Simulation summary

Q: What does GGA-PBEsol give for Ag2GeS3 [Cc] (+1% biaxial strain in the (010) plane, other dimensions held) (remark: without LO-TO splitting)?
A: The ω$_{max}$(Γ) is 392 cm-1.